Computed values

compound	symmetry	theory	remark	magnetic moment [μB/atom]
Zn2MnSnO6	Imma	r²SCAN+U+rVV10	-	0.00
Nb3N4	P-3	r²SCAN	-	0.00
Ti2OSe2	No. 176	HSE06+D3	the magnetic order is undecided	0.00
Bi2IrVTe6	R-3m	r²SCAN+rVV10	the magnetic order is undecided	0.29
SbO5As	No. 15	r²SCAN+rVV10	-	0.00
PtCaOF2	No. 31	r²SCAN	-	0.00
Au2O	No. 224	r²SCAN	-	0.00
NiMnS2	R3m	r²SCAN+rVV10	-	0.03